Compound, Case, Method, Remark, Binding energy Eb of the molybdenum 3d5/2 level with respect to the Fermi energy after calibration to one experimental line [eV], Mo 3d5/2 relative binding energy (substrate line set to zero) [eV]
bare (110)-oriented molybdenum surface, "Mo atom (bonded to 10 C, and to 3 Mo of the surface) of intact adsorbed Mo(C6H6)2, 0.89 nm⁻² coverage", PBEsol ΔSCF on r2SCAN+rVV10 geometries, "its lab check passed, but had no case like this; partly dissociated, with a bond stretched by over 18%; at best metastable, as a reacted form is lower; less sure for a transition metal in a compound", 228.00, 0.11